DFT results

With MACE-MPA-0 (machine-learned potential), we obtain for a neutral Ti vacancy (V_Ti) in FeB-type titanium monosilicide (32-atom cell, Si-rich) a ΔEf of 1.48 eV.
With r²SCAN+D3(BJ), we obtain for a neutral Br vacancy in ZrNBr (space group Pmmn) (24-atom cell, from the pure elements) a ΔEf of 4.23 eV.
With LDA, we obtain for a neutral Ge vacancy (V_Ge) (next to 2 Ge and 2 Si) in Ge₇Si₅ (space group P1, #1) (36-atom cell, Ge-rich) (remark: doubtful: it includes the strain energy of another functional's geometry) a ΔEf of 3.25 eV.
Calculations on a neutral Li vacancy (V_Li) (10-fold site) in Li₂CdSnGe₂ (space group R3m, #160) (24-atom cell, from the pure elements) with SevenNet-l3i5 (machine-learned potential) yield a ΔEf of 0.95 eV.
With PBE, we obtain for a neutral Si vacancy (V_Si) (site 2 of 2) in GeSi₅N₈ (space group I4̄, #82) (28-atom cell, from the pure elements) a ΔEf of 9.67 eV.
Calculations on a neutral Ba vacancy (V_Ba) in BaSrPt₂As₂ (space group P3̄m1, #164) (24-atom cell, from the pure elements) with MACE-MPA-0 (machine-learned potential) yield a ΔEf of 3.59 eV.
Calculations on a neutral C interstitial in Ni4GeSi3 (space group Pm) (32-atom cell, from the pure elements) with PBEsol (remark: doubtful: it includes the strain energy of another functional's geometry) yield a ΔEf of 2.66 eV.
Calculations on a neutral C vacancy (V_C) in antiperovskite Ti₃TlC (35-atom cell, from the pure elements) with PET-OMAD-S (machine-learned potential) yield a ΔEf of 2.61 eV.
With PET-OMAD-S (machine-learned potential), we obtain for a neutral Si-on-C antisite (next to 3 Nb and 1 Si) in NbSiC2 (space group R3m) (28-atom cell, from the pure elements) a ΔEf of 1.95 eV.
Calculations on a neutral Al-on-Co antisite (site 2 of 3) in RuCo5Al6 (space group P4/mmm) (24-atom cell, from the pure elements) with PBEsol (remark: doubtful: it includes the strain energy of another functional's geometry) yield a ΔEf of 1.20 eV.
With LDA, we obtain for a neutral Ge-on-Pd antisite (Ge_Pd) in IrPdGe (space group P4/nmm, #129) (24-atom cell, from the pure elements) (remark: doubtful: it includes the strain energy of another functional's geometry) a ΔEf of -0.83 eV.
Calculations on a neutral Si vacancy (V_Si) (site 5 of 11) in Ge₃Si₁₁ (space group R3m, #160) (42-atom cell, Si-rich) with MACE-MPA-0 (machine-learned potential) yield a ΔEf of 2.53 eV.
With PBE, we obtain for a neutral Sb vacancy (V_Sb) (site 3 of 5) in Ga₃Al₂Sb₅ (space group Cm, #8) (30-atom cell, from the pure elements) a ΔEf of 2.73 eV.
Calculations on a neutral Cd-on-Zn antisite (Cd_Zn) (site 1 of 2) in MgCd₂Zn₂S₅ (space group Cm, #8) (30-atom cell, from the pure elements) with PET-OMAD-S (machine-learned potential) yield a ΔEf of 0.27 eV.
With LDA, we obtain for a neutral S-on-Sn antisite (S_Sn) in NbSnS₂Se₂ (space group P3m1, #156) (24-atom cell, from the pure elements) (remark: doubtful: it includes the strain energy of another functional's geometry) a ΔEf of 1.39 eV.
With r2SCAN, we obtain for a neutral Si vacancy (V_Si) in willemite-II trisilicon tetranitride (28-atom cell, Si-rich) a ΔEf of 10.56 eV.
With r2SCAN, we obtain for a neutral S vacancy (site 2 of 2) in Pb5S4Se (space group C2/m) (30-atom cell, from the pure elements) (remark: doubtful: it includes the strain energy of another functional's geometry) a ΔEf of 2.26 eV.
Calculations on a neutral P vacancy (V_P) (next to 3 Al and 1 In) in InAl₂P₃ (space group Imm2, #44) (30-atom cell, from the pure elements) with r²SCAN+rVV10 (remark: doubtful: it includes the strain energy of another functional's geometry) yield a ΔEf of 4.24 eV.
With PBE, we obtain for a neutral Ge vacancy (V_Ge) (site 1 of 2) in Ge₃Si₃N₈ (space group C2, #5) (28-atom cell, from the pure elements) a ΔEf of 7.74 eV.
Calculations on a neutral Al-on-Ti antisite (next to 6 Al, 2 Ga and 4 Ti) in Ti6GaAl5 (space group C2/m) (36-atom cell, from the pure elements) with PBEsol yield a ΔEf of 0.24 eV.
With optB88-vdW, we obtain for a neutral Sr vacancy (V_Sr) in cubic Laves phase SrPt₂ (24-atom cell, Pt-rich) (remark: doubtful: it includes the strain energy of another functional's geometry) a ΔEf of -0.22 eV.
With PBE, we obtain for a neutral Fe-on-Pd antisite (Fe_Pd) in FeCoPd (space group I4mm, #107) (27-atom cell, from the pure elements) a ΔEf of 0.23 eV.
With PBEsol, we obtain for a neutral C self-interstitial (Cᵢ) in TaNbCN (space group P3m1, #156) (36-atom cell, from the pure elements) a ΔEf of 0.63 eV.
With r2SCAN, we obtain for a neutral Mo vacancy (site 2 of 2) in WMo3N4 (space group P-3m1) (32-atom cell, from the pure elements) (remark: doubtful: it includes the strain energy of another functional's geometry) a ΔEf of 0.00 eV.
With PBE, we obtain for a neutral Ga self-interstitial (Gaᵢ) in GaAlN₂ (space group Cm, #8) (48-atom cell, from the pure elements) a ΔEf of 8.75 eV.
With PET-OMat-S (machine-learned potential), we obtain for a neutral Ti vacancy in NiTi2 (space group Fm-3m) (24-atom cell, Ni-rich) a ΔEf of 1.11 eV.
Calculations on a neutral As-on-Ga antisite (As_Ga) in In₂GaAs₃ (space group Cm, #8) (under -1% of biaxial strain in the (001) plane, 30-atom cell, from the pure elements) with PET-OMAD-S (machine-learned potential) yield a ΔEf of 1.68 eV.
With r2SCAN, we obtain for neutral interstitial Li (Liᵢ) in gahnite (zinc aluminate) (28-atom cell, from the pure elements) a ΔEf of 3.32 eV.
Calculations on a neutral Pt vacancy (V_Pt) in PtPdSi (space group I4̄m2, #119) (24-atom cell, from the pure elements) with r2SCAN yield a ΔEf of 2.16 eV.
With PBE, we obtain for a neutral Si vacancy (V_Si) in Ni₆GeSi (space group P4/mmm, #123) (32-atom cell, from the pure elements) a ΔEf of 3.63 eV.
With PBE, we obtain for a neutral P vacancy (V_P) in cubic aluminium phosphide (54-atom cell, P-rich) (remark: doubtful) a ΔEf of 4.10 eV.
Calculations on neutral interstitial H (Hᵢ) in copper indium selenide (space group P3m1, #156) (36-atom cell, from the pure elements) with PBE yield a ΔEf of 0.57 eV.